Calculated properties

PET-OMat-S (machine-learned potential) predicts that CoPd (Imma) has an energy of formation of 0.08 eV per atom.

GGA-PBE gives orthorhombic FeLuB4 (Pbam) an energy of formation of -0.66 eV per atom.

LAK predicts that orthorhombic Cu3Mg (Cmmm) (remark: doubtful: it includes the strain energy of another functional's geometry) has an energy of formation of 0.03 eV per atom.

GGA-PBEsol gives tetragonal VFeSr2O6 (P4/mmm) an energy of formation of -2.53 eV per atom.

PET-OMat-S (machine-learned potential) gives trigonal CSi5 (P3m1) an energy of formation of 0.25 eV per atom.

PBE+U gives hexagonal Zn3IrEu2 (P63/mmc) an energy of formation of -0.34 eV per atom.

PBE+U gives monoclinic Re2CoLiO8 (C2/c) an energy of formation of -1.97 eV per atom.

GGA-PBE predicts that monoclinic Nb2S5 (P2/m) has an energy of formation of -0.65 eV per atom.

GGA-PBEsol predicts that an atomically thin sheet of MoHfSe4 has an energy of formation of -0.82 eV per atom.

MACE-MPA-0 (machine-learned potential) predicts that rhombohedral InFe4Ti2As (R-3m) has an energy of formation of -0.20 eV per atom.

PET-OMAD-S (machine-learned potential) gives ScBN2 (P3m1) (remark: doubtful: it includes the strain energy of another functional's geometry) an energy of formation of -0.68 eV per atom.

GGA-PBEsol predicts that trigonal Mo5PbGe6 (P3m1) (remark: doubtful: it includes the strain energy of another functional's geometry) has an energy of formation of 0.38 eV per atom.

DFT-LDA gives orthorhombic Zr2HfCa3O9 (Cmmm) (remark: doubtful: it includes the strain energy of another functional's geometry) an energy of formation of -3.57 eV per atom.

LAK gives rhombohedral CaBaF2I2 (R3m) (remark: doubtful: it includes the strain energy of another functional's geometry) an energy of formation of -3.00 eV per atom.

MS2 gives Ge4SSe2Te (Pm) (remark: doubtful: it includes the strain energy of another functional's geometry) an energy of formation of -0.15 eV per atom.

GGA-PBE predicts that rhombohedral TiRuSi4 (R-3m) (remark: doubtful: it includes the strain energy of another functional's geometry) has an energy of formation of -0.32 eV per atom.

optB88-vdW predicts that AuBiCl4 (C2/m) has an energy of formation of -0.75 eV per atom.

WC gives orthorhombic Ni8CoFe2Mn (Pmm2) (remark: doubtful: it includes the strain energy of another functional's geometry) an energy of formation of -0.07 eV per atom.

DFT-LDA gives trigonal WTiN (P31m) an energy of formation of -1.17 eV per atom.

MACE-MPA-0 (machine-learned potential) gives RhCuAl4 (P4/mmm) an energy of formation of -0.39 eV per atom.

r²SCAN predicts that orthorhombic Sn5PbCa2 (Pmmm) (remark: doubtful: it includes the strain energy of another functional's geometry) has an energy of formation of -0.35 eV per atom.

PBE+D3 gives rhombohedral Li2Na2OSe (R3m) (remark: doubtful: it includes the strain energy of another functional's geometry) an energy of formation of -1.22 eV per atom.

GGA-PBEsol predicts that tetragonal Pd4LuP2 (P42/mnm) has an energy of formation of -0.84 eV per atom.

PET-MAD-S 1.6+D3(BJ) (machine-learned potential) gives Janus SnSSe (P3m1) an energy of formation of -0.51 eV per atom.

r²SCAN predicts that orthorhombic WTaO5 (Amm2) (remark: doubtful: it includes the strain energy of another functional's geometry) has an energy of formation of -2.60 eV per atom.

MACE-MPA-0 (machine-learned potential) predicts that Sr2InTaO6 (C2/m) has an energy of formation of -2.84 eV per atom.

GGA-PBEsol gives rhombohedral NiLiPO4 (R-3) (remark: doubtful: it includes the strain energy of another functional's geometry) an energy of formation of -1.81 eV per atom.

GGA-PBE predicts that trigonal In2Ga2As3Bi (P3m1) has an energy of formation of -0.14 eV per atom.

PBE+D3(BJ) gives trigonal ReWS4 (P-3m1) an energy of formation of -0.68 eV per atom.

SevenNet-0 (machine-learned potential) predicts that HfSn2SiO8 (Pmmm) has an energy of formation of -2.26 eV per atom.

MACE-MPA-0 (machine-learned potential) predicts that rhombohedral NbKS3 (R3m) has an energy of formation of -0.95 eV per atom.

MACE-MPA-0 (machine-learned potential) gives monoclinic Ge4S2SeTe (C2/m) an energy of formation of -0.16 eV per atom.